DFT results

1. Sc4SiPS2(100) surface (I-4m2, no. 119), t_film = 10.5 Å: DFT-PBEsol surface energy γ 0.81 J/m^2
2. Sb2STe2 (Cm, no. 8): EV93 calculated energy separation between the highest filled and lowest empty states 0.083 eV
3. SrMgNiGa (R3m), Ba substituting for Sr, 1 in 8: DFT-PBEsol density of states within about 0.4 eV of the Fermi energy 0.669 states/eV per atom
4. Ta15Ru (Pm-3m, no. 221): r2SCAN+D3(BJ) density of states within about 0.4 eV of the Fermi energy 1.117 states/eV per atom
5. Sc2AsSe(11-20) surface (R-3m, no. 166), t_film = 9.5 Å: hybrid DFT (HSE06) density of states within about 0.2 eV of the Fermi energy 0.377 states/eV per atom
6. MnFe3Co(010) surface (Imm2, no. 44), t_film = 5.2 Å: hybrid DFT (HSE06) (remark: doubtful: the result may owe much to the strain of another method's geometry) largest atomic spin magnetic moment 3.979 μB
7. W2Mo2SSe7 (P3m1), neutral Mo vacancy (next to 6 Se), 36-atom cell: r2SCAN+D3(BJ) (remark: doubtful: the moment doesn't fit the electron count, so bands are partly filled on this k-mesh) calculated energy separation between the highest filled and lowest empty states 0.000 eV
8. K2NiF4-type K2CoF4: MS-B86bl net magnetization 0.43 μ_B/atom
9. Ir3NiSi2 (P-4m2, no. 115), As(Si), sublattice concentration 1/8: optB86b-vdW (remark: doubtful: it includes the strain energy of another functional's geometry) substitution energy E_sub 1.27 eV
10. Ti5Pt (P2/m, no. 10): DFT (r2SCAN) Debye temperature derived from elastic moduli 324.4 K
11. Al4HfZr2C6 (R-3m), neutral Al-on-Hf antisite, 52-atom cell: optPBE-vdW density of states within about 0.4 eV of the Fermi energy 0.195 states/eV per atom
12. BaSrW2O8(100) surface (I-4m2, no. 119), t_film = 7.8 Å: HISS+SOC E_vac − E_CBM 1.96 eV